Calculated properties

1. a-SiO₂, 1.4 free OH per square nanometre, ligand transfer O* + PCl3 → O-PCl2* + Cl*, which hands Cl to a top Si atom (originally bonded to 4 O), in-plane supercell area: 1.45 nm2: rev-vdW-DF2//r2SCAN+rVV10 (remark: not checked against measurements; one patch of a glass that a learned potential made; the site is in a strained three-membered ring; the surface is metastable, as it has a lower form) adsorption energy of the unreacted molecule (negative = exothermic) -0.43 eV, reaction energy relative to the separated reactants -1.27 eV, ΔE (separated reactants → product, best site) -1.42 eV
2. Si(111) covered by 1 ML H (one per top Si atom), etch step (*Si)GeH2(OH) + HF(g) → *SiH + GeH2F(OH)(g) (HF breaking the last Ge-Si back bond), in-plane supercell area: 1.15 nm2: rev-vdW-DF2//r2SCAN+rVV10 (remark: not checked against measurements) adsorption energy of the unreacted molecule (negative = exothermic) -0.52 eV, reaction energy at infinite separation of both reactants and products -0.21 eV, reaction energy before product desorption, relative to the separated reactants -0.39 eV, desorption energy of the volatile product 0.17 eV